Calculated properties

1. Fm-3m SrF2(110) on P3221 SiO2(01-11): r2SCAN+rVV10 closest atomic contact across the interface 1.59 angstrom
2. Pca21 HfO2(100) on P63mc ZnO(10-10): r2SCAN+rVV10 work of separation (WoS) 1.85 J m-2, closest atomic contact across the interface 1.96 angstrom, interface dipole potential 0.555 eV
3. NaI (110) (Fm3̄m) deposited on GeO₂ (110) (P4₂/mnm), fit 2: r2SCAN+rVV10 with HSE06 band edges hole barrier from the film into the substrate 1.88 eV, electron barrier from the substrate into the film 2.60 eV
4. Mg₂Ge (110) (Fm3̄m) deposited on GaSb (110) (F4̄3m): r2SCAN+rVV10 with HSE06 band edges hole barrier from the film into the substrate 0.0222 eV, electron barrier from the substrate into the film -0.171 eV
5. Sn (110) (I4₁/amd)/MgO₂H₂ (0001) (P3̄m1) junction: r2SCAN+rVV10 (remark: this method failed a lab check: work of separation) work of separation (WoS) 0.259 J m-2
6. CsPaN₂ (No. 122): DFT (r2SCAN) V/N 25.5 Å³/atom
7. WO₃ (001) (P4/nmm) deposited on NdNbO₄ (010) (C2/c): r2SCAN+rVV10 with HSE06 band edges (remark: 4f levels left out) hole barrier from the film into the substrate -1.48 eV, electron barrier from the substrate into the film -5.00 eV
8. MoSTe/WSe₂ heterobilayer: r2SCAN+rVV10 interlayer adhesion energy 17.9 meV Å⁻², d_int 3.74 angstrom, interface dipole energy -0.0718 eV